Calculations on V3PtBe8 (P3m1) with r2SCAN meta-GGA yield a V 3d PDOS per atom integrated over occupied states of 3.8, a V 3d-band center vs. E_F (occupied states) of -1.45 eV, a Pt 5d PDOS per atom integrated over occupied states of 8.7 and a Pt 5d-band center vs. E_F (occupied states) of -4.85 eV.